the gas-phase dissociation MoF5(SMe)⁻ → MoF4(SMe) + F⁻
functional: ωB97M-V//ωB97X-D3(BJ)
remark: not checked against measurements
reaction energy for dissociation at 0 K: 3.64 eV